Computed values

1. β-gallium sesquioxide [C2/m, No. 12], Si_Ga-O_i associate, charge 0, spin 1/2, on the Ga site with 4 O at a mean 1.84 Å, about C1 symmetry, nucleus: Si with 5 O at 1.69 to 1.76 Å, part of the defect, 1.7 Å from the atom with the most spin: HSE06 (remark: this charge is never the stable one) Voronoi spin population of the atom -0.013 electrons, l = 0 projected spin population in the atom's PAW sphere -0.004 electrons, integrated p spin density inside the atomic PAW sphere -0.007 electrons, d-orbital spin population in the atom's PAW sphere -0.001 electrons